* Hf₆TeSe₃ in Amm2, #38: optB88-vdW density of states within about 0.4 eV of the Fermi level 0.426 states/eV per atom
* EuRuIrGe2 in F222: PBEsol+U+SOC density of states within about 0.4 eV of the Fermi level 0.553 states/eV per atom, largest spin moment on one atom 6.655 μB, largest orbital moment on one atom, in size 0.064 μB
* CaCdCu₄O₆ in Pmm2, #25, biaxially strained by +1.5% in the (100) plane: DFT-HSE06 density of states within about 0.4 eV of the Fermi level 0.204 states/eV per atom, energy relative to the unstrained cell 1.908 meV/atom, mean in-plane stress, positive in tension 1.678 GPa
* NbCo₂Si₂ in I4/mmm, #139: DFT-r2SCAN density of states within about 0.4 eV of the Fermi level 0.502 states/eV per atom, highest zone-centre vibration of the computed cell 558.4 cm⁻¹
* Sc₆LiCd₂Ga₃ in Immm, #71: vdW-DF2 density of states within about 0.4 eV of the Fermi level 0.784 states/eV per atom
* Zr₆AlGa₂N₃ in C2/m, #12: DFT-r2SCAN density of states within about 0.4 eV of the Fermi level 0.355 states/eV per atom, highest zone-centre vibration of the computed cell 509.2 cm⁻¹, energy of mixing from Zr2GaN and Zr2AlN in the R-3m structure 4.288 meV/atom
* BaNi₂Sn₂O₇ in I4/mmm, #139: DFT (LDA) (remark: not the ground state) density of states within about 0.4 eV of the Fermi level 0.355 states/eV per atom, spin polarisation near the Fermi level -29.81 %, largest spin moment on one atom 1.413 μB
* Sn₄Se₃S₃ in P2/m, #10: HSE06+D3(BJ) density of states within about 0.4 eV of the Fermi level 0.280 states/eV per atom, energy of mixing from Sn2Se3 and Sn2S3 in the R-3m structure 7.880 meV/atom
* Y₂FeZnC in P4/mmm, #123: GAM density of states within about 0.4 eV of the Fermi level 0.555 states/eV per atom
* Pt₉MgAl₂ in P-3m1, #164: SCAN+rVV10 density of states within about 0.4 eV of the Fermi level 0.530 states/eV per atom
* SrCaLa₂Pd₄As₄ in C2/m, #12: DFT-PBEsol density of states within about 0.4 eV of the Fermi level 0.371 states/eV per atom, shear modulus (Hill average) 35.39 GPa, Young's modulus (Hill average) 93.28 GPa, highest zone-centre vibration of the computed cell 233.0 cm⁻¹, energy of mixing from SrLaPd2As2 and CaLaPd2As2 in the P-3m1 structure 4.876 meV/atom, Poisson's ratio (Hill average) 0.318
* Zr₄LiAg in P4/mmm, #123: DFT-HSE06 density of states within about 0.4 eV of the Fermi level 0.519 states/eV per atom, highest zone-centre vibration of the computed cell 375.6 cm⁻¹
* YLuCo₂C₂ in Fmmm, #69: DFT-HSE06 density of states within about 0.4 eV of the Fermi level 0.312 states/eV per atom, spin polarisation near the Fermi level -31.58 %, largest spin moment on one atom 2.016 μB
* LuAl in Pm-3m: DFT-r2SCAN density of states within about 0.4 eV of the Fermi level 0.405 states/eV per atom, highest zone-centre vibration of the computed cell 268.9 cm⁻¹
* CaMgAu₂ in P4/mmm, #123: optB88-vdW density of states within about 0.4 eV of the Fermi level 0.400 states/eV per atom
* TaMoIr10 in C2/m: DFT-PBEsol density of states within about 0.4 eV of the Fermi level 0.674 states/eV per atom